Calculated properties

Calculations on ZrSn2S6 (P-3m1) with r2SCAN+D3(BJ) yield a c13 of 10.22 GPa, a c33 of 32.35 GPa, a c44 of 9.64 GPa and an isotropic Poisson ratio (VRH) of 0.232. With DFT-PBEsol, we obtain for As1 Sc4 Se4 (C2/m) a lowest Γ-point phonon frequency excluding acoustic modes (imaginary reported as negative) of 90.14 cm^-1. With DFT-PBEsol, we obtain for Si5C3Ge2 (P3m1) a formation energy per atom of 0.3 eV/atom. With DFT (r2SCAN), we obtain for Al₂S₃ (dialuminum trisulfide) (I4₁md) a c13 of 14.19 GPa, a c33 of 59.70 GPa, a c44 of 24.15 GPa, an isotropic Poisson ratio (VRH) of 0.236, a polycrystalline P-wave velocity of 5.562 km s⁻¹ and a polycrystalline transverse sound velocity of 3.269 km s⁻¹. With rVV10, we obtain for Ti2PtSe6 (C2/m) (remark: without LO-TO splitting) a highest optical phonon frequency at Γ of 270 cm^-1. Calculations on C1 Fe1 Mo1 Si2 Y2 (Cm) with DFT (r2SCAN) yield a crystal density of 5.720 g/cc, an avg. NN distance rNN of 2.209 Å, a lattice constant a of 10.91 Å, a lattice constant b of 3.841 Å, a length of lattice vector c of 6.984 Å and a conventional-cell β of 127.9 °. Calculations on Al1 Co1 Si1 (Pnma) with DFT-PBEsol yield a formation energy per atom of -0.5 eV/atom. Calculations on S5 Te3 V3 Zr1 (P3m1) with r2SCAN+D3(BJ) yield a lattice constant a of 3.381 Å, a length of lattice vector c of 25.71 Å, a crystal density of 5.137 g/cc and an avg. NN distance rNN of 2.506 Å.